Computed values

- Si-I, complex formed by an oxygen interstitial and aluminum on a lattice site, charge 0, spin 1/2, about Cs symmetry, nucleus: Si with 3 Si at 2.32 to 2.35 Å and 1 Al at 2.39 Å, 4.17 Å from the atom with the most spin, mean of 2 alike: DD-PBE0 on HSE06 geometries (remark: this charge is never the stable one; probably depends on the cell's size; sensitive to the k-mesh; the isotropic part lacks core polarization) ²⁹Si Fermi contact term -4.25 MHz, ²⁹Si anisotropic HFCC A_aniso (A∥ = A_iso + 2A_aniso) -3.93 MHz
- the gas-phase dissociation Ir(OH)2⁺ → Ir(OH)⁺ + OH: ωB97M-V//ωB97X-D3(BJ) (remark: not checked against measurements) ΔE of dissociation at 0 K 3.99 eV
- rhombohedral perovskite LaAlO3, hydrogen interstitial, in its lowest form at each charge: HSE06 hybrid DFT (remark: rough, as the host's stress is far from linear; not checked against measurements) relaxation volume of the defect with charge +1, electron chemical potential at the VBM 4.1 Å³, relaxation volume at charge +1, Fermi level at the bottom of the conduction band 2.7 Å³, strain derivative of the defect formation energy, dE_f/dε, for biaxial tension in the (001) plane, q = +1, E_F at the VBM -87 meV/%, strain sensitivity of the defect formation energy under [100] uniaxial tensile stress, signed minimum over orientations (q = +1, Fermi level at VBM) -55 meV/%, max ∂E_form/∂ε for [100] uniaxial stress, tension positive, maximum taken over orientations, charge state q = +1, ε_F = VBM 46 meV/%
- 6-atom iridium cluster on the bare (110) surface of rutile TiO2, lowest form found, unreacted with the surface: DFT (PBEsol) (remark: the same calculation in r2SCAN+rVV10 missed its lab check; depends on the slab's thickness) energy gain per atom on clustering of isolated adatoms (positive if clustering is favourable) 2.57 eV, energy required to detach a single atom from the cluster onto the bare surface as an isolated adatom 2.99 eV, formation energy per atom with respect to bulk metal 2.55 eV, energy released per atom on forming the adsorbed cluster from free gas-phase atoms (positive if exothermic) 5.83 eV, energy to split into supported clusters of 4 and 2 atoms 3.43 eV, energy to split into supported clusters of 3 and 3 atoms 3.85 eV
- the gas-phase reaction TiI4 + HF → TiFI3 + HI: transition-state theory on ωB97M-V//PBE0-D3(BJ) (remark: not checked against measurements; the barrier from the reactants' complex may be much higher) log10 of the pseudo-first-order rate constant in s⁻¹ at 100 Pa of co-reactant and 200 °C -0.3, log10 of the pseudo-first-order rate constant in s⁻¹ at 100 Pa of co-reactant and 300 °C 0.4, log10 of the pseudo-first-order rate constant in s⁻¹ at 100 Pa of co-reactant and 400 °C 0.9
- surface decomposition of NH2* to NH* + H* on the Si termination of CoSi2(111): r2SCAN+rVV10//rev-vdW-DF2 (remark: not checked against measurements) ΔE_r (each adsorbed species calculated separately) 0.98 eV
- InGaZnO4 (P2/m, No. 10), zinc on the gallium site, Ga and Zn ordered in rows, charge 0, spin 1/2, about Cs symmetry, nucleus: Ga with 5 O at 1.88 to 2.00 Å, 1.94 Å from the atom with the most spin: PBEsol on HSE06 geometries (remark: the isotropic part lacks core polarization) A_iso(⁶⁹Ga) -45.0 MHz, b(⁶⁹Ga) (axial hf term, A∥ = a + 2b) 0.05 MHz
- silanol-terminated SiO2 (α-cristobalite, (101) face) with 4.9 single ≡Si–OH sites per nm², C atom (in C6H15O3Si; bonded to 3 H and C; one of 3 alike) of the adsorbed product of the step O-H* + Si(OEt)4 → O-Si(OEt)3* + EtOH, coverage 0.61 per nm²: PBEsol ΔSCF on r2SCAN+rVV10 geometries (remark: its lab check passed, but had no case like this; the product may have lower forms) C 1s core ionization energy (relative to the vacuum level of the surface with no adsorbate, calibrated using one experimental peak) 290.31 eV
- gaseous VF3⁺, doublet, cation of: vanadium trifluoride: ωB97X-D3(BJ) Hirshfeld charge of the vanadium atom 1.15 e, per-atom F Hirshfeld charge -0.05 e, V Hirshfeld spin population 0.99, Hirshfeld spin on each F 0.00
- C2H4/Rh(211) adsorption system: r2SCAN+rVV10//rev-vdW-DF2 (remark: the same calculation in rev-vdW-DF2 missed its lab check on binding energies; the slab's lower magnetic state isn't used) ΔG_ads (harmonic approximation, 200 °C, 10 Pa) -0.69 eV, ΔG_ads (harmonic approximation, 300 °C, 10 Pa) -0.45 eV, ΔG_ads (harmonic approximation, 400 °C, 10 Pa) -0.22 eV
- F_O in amorphous In-Ga-Zn-O (In:Ga:Zn = 2:1:2), at an O site originally bonded to Zn at 1.93 Å, Zn at 1.93 Å, In at 2.16 Å, In at 2.22 Å: HISS (remark: a learned potential made the glass; not checked against measurements; one site in one model) V_O filling energy per ½F2 (charge 0 vacant, +1 occupied, ε_F at the CBM, negative if energy is released) -4.69 eV, V_O filling energy per ½F2 (charge +2 vacant, +1 occupied, ε_F at the CBM, negative if energy is released) -5.84 eV
- gas-phase electron-impact dissociative ionization e + Ni(CO)(N2) → Ni(CO)⁺ + N2 + 2e: ωB97M-V//ωB97X-D3(BJ) (remark: not checked against measurements; unsure, as CCSD(T) disagrees) 0 K thermochemical limit for the reaction 8.13 eV
- diffusion of the Co vacancy along the coincidence interface of Si-terminated CoSi2(111) with N-terminated wurtzite AlN(000-1), matched at 9:13 surface cells, rotated by 13.9°, AlN strained by 0.7% and 0.7%: r2SCAN meta-GGA (remark: this method missed its lab check; an idealized interface) E_seg relative to the same defect in bulk CoSi2 (negative = bound) -1.27 eV
- SiH4 on an otherwise clean Ru(0001) surface, coverage 0.99 per nm², reacted: split into SiH (on Ru) and 3 × H (on Ru), 3 Si-H bonds opened: r2SCAN+rVV10 (remark: this method missed its lab check) reactive adsorption energy relative to the gas-phase molecule (negative = exothermic) -3.78 eV
- SiHCl* → SiCl* + H* on C49 TiSi2(021) (Si-terminated, a < c < b setting): rev-vdW-DF2 TS Si···H distance (bond cleavage) 2.17 Å, imaginary frequency of the transition state (magnitude, rigid slab) 655 cm⁻¹, Bader charge on the adsorbate in the transition state (net) -0.54 e, zero-point energy contribution to the forward activation barrier -0.08 eV
- reaction Al(C2H5)3Cl* + Ta(CH3)3Cl* → Ta(C2H5)(CH3)3Cl* + Al(C2H5)2Cl* on the Al-terminated Al3Ta(110) surface: r2SCAN+rVV10//rev-vdW-DF2 (remark: this method puts whole depositions too far uphill) ΔE_r (each adsorbed species calculated separately) 0.14 eV
- gaseous MoEtCl4, name: tetrachloro(ethyl)molybdenum: binary-encounter-Bethe (BEB) theory on Hartree-Fock orbitals with an ωB97M-V threshold (remark: not checked against measurements; Hartree-Fock's electronic state may differ from DFT's) total electron-impact ionization cross section at 10 eV 0.167 Å², total electron-impact ionization cross section at 12 eV 0.514 Å², total electron-impact ionization cross section at 15 eV 2.51 Å², total electron-impact ionization cross section at 20 eV 7.50 Å², total electron-impact ionization cross section at 30 eV 14.5 Å², total electron-impact ionization cross section at 50 eV 20.2 Å²
- gaseous MoO2I2: PBE0-D3(BJ) distance from the Mo center to the coordinated I atom 2.599 Å, distance from the Mo center to the coordinated O atom 1.662 Å, IAO charge on the central Mo 1.37 e, atoms-in-molecules (AIM) charge of the central Mo 2.20 e
- F_O in amorphous In-Ga-Zn-O (In:Ga:Zn = 2:1:1), at an O site originally bonded to Ga at 1.83 Å, Ga at 1.88 Å, In at 2.12 Å, Fermi level at the conduction band minimum, against ½F2 and ½O2: DD-PBE0 (remark: a learned potential made the glass; not checked against measurements; one site in one model) charged-state formation energy (q = +1) -0.04 eV, charged-state formation energy (q = -1) 0.99 eV
- isolated system of one neutral palladium atom and one neutral cesium atom, lowest electronic state found, the interaction energy over the bare nuclei's repulsion: scalar-relativistic r2SCAN (remark: not checked against measurements) ratio of the interatomic potential to the unscreened nuclear Coulomb repulsion at 1.4 Å 0.00168, ratio of the interatomic potential to the unscreened nuclear Coulomb repulsion at 1.5 Å 0.00112, ratio of the interatomic potential to the unscreened nuclear Coulomb repulsion at 1.6 Å 0.000727, ratio of the interatomic potential to the unscreened nuclear Coulomb repulsion at 1.8 Å 0.000251, ratio of the interatomic potential to the unscreened nuclear Coulomb repulsion at 2 Å 2.16e-05, ratio of the interatomic potential to the unscreened nuclear Coulomb repulsion at 2.2 Å -8.05e-05
- gas-phase dissociation SiHMeCl2⁺ → SiHMeCl + Cl⁺: ωB97M-V//ωB97X-D3(BJ) (remark: not checked against measurements) ΔE of dissociation at 0 K 7.34 eV
- Sr⁺ + Cl⁻ ion-pair channel in gas-phase electron–SrCl collisions: CCSD(T)//ωB97X-D3(BJ) (remark: not checked against measurements) 0 K thermochemical limit for the reaction 6.32 eV
- the reaction cyclo[CCCH2CHCHCHCHCH2]* → cyclo[CCCH2CHCHCHCHCH]* + H* on Al/Ir-terminated IrAl(110): r2SCAN+rVV10//rev-vdW-DF2 (remark: not checked against measurements) ΔE_r (each adsorbed species calculated separately) 0.28 eV
- Ruddlesden-Popper Sr2TiO4, (001) film clamped to the lattice of LaNiO3, space group I4/mmm: HSE06 on r2SCAN+rVV10 geometries (remark: not checked against measurements) computed band gap 3.67 eV
- bare platinum(111), reaction Hf(NMe2)4 → C8H23HfN4* + H* (by C-H scission; Hf(NMe2)4 = tetrakis(dimethylamido)hafnium) at a full inhibitor layer of butanethiol (bound by BuSH → C4H9S* + ½ H2; 5.4 per nm²), less one molecule per cell,, 1.67 nm² cell, gas at 10 Pa: transition-state theory on rev-vdW-DF2//r2SCAN+rVV10 (remark: not checked against measurements; a product has no bond to the surface, and might desorb; an unconfirmed saddle; with estimated vibrations) log10(k_rev/s⁻¹) at 250 °C 6.3
- gas-phase ion-pair formation e⁻ + Ga(MeCp)Me → GaMe⁺ + MeCp⁻ + e⁻: PBE0-D3(BJ)//ωB97X-D3(BJ) (remark: not checked against measurements) 0 K thermochemical limit for the reaction 7.40 eV
- polar orthorhombic (Pca21) ZrO2 with Sc on 6.25% of the cation sites and compensating vacancies on 1.56% of the O sites, (001) film at +1% biaxial strain, one quasi-random Zr30Sc2O63 cell: r2SCAN+rVV10 mean atomic charge of Sc from Bader analysis 2.12 e, mean atomic charge of Zr from Bader analysis 2.69 e, mean atomic charge of O from Bader analysis -1.35 e
- aqueous cleavage of the Si-O bond of Si(OH)-O at a corner of the prism Si6O9, on the edge between its two triangles, whose other corners bear H (a cluster model of SiO2) by HF2⁻, 3 further explicit waters, etchant at 1 mol/L, associative path: ωB97M-V/SMD//B3LYP-D4 (remark: this method missed its lab check) electronic energy of the product complex relative to the isolated reactants -56.9 kJ mol⁻¹
- gas-phase dissociative ionization e⁻ + GeHMe2Cl → GeMe2Cl + H⁺ + 2 e⁻: r2SCAN-D4//ωB97X-D3(BJ) (remark: not checked against measurements) 0 K thermochemical limit for the reaction 17.00 eV
- the gas-phase dissociation MoF2Cl4 → MoF2Cl3 + Cl: PBE0-D3(BJ)//ωB97X-D3(BJ) (remark: not checked against measurements) bond dissociation energy at 0 K 1.47 eV
- aqueous acid attack by H3O⁺ on cluster-modeled low-k organosilicate (Si(CH3)3-CH3) with hydrolytic Si-C bond rupture, 3 further explicit waters, etchant at 1 mol/L, an alternative to the lowest path found, direct path with no adduct: ωB97M-V/SMD//B3LYP-D4 (remark: this method missed its lab check; probably too high, as the hydronium must stay beside the bond) Δ‡G at 25 °C (greatest increase from the reactants or any preceding local minimum) 162.3 kJ mol⁻¹
- SiFI3 adsorbed on Ni/Si-terminated NiSi(111): rev-vdW-DF2 (remark: this method missed its lab check on binding energies) ΔG_ads (harmonic approximation, 200 °C, 10 Pa) 0.63 eV, ΔG_ads (harmonic approximation, 300 °C, 10 Pa) 0.90 eV, ΔG_ads (harmonic approximation, 400 °C, 10 Pa) 1.16 eV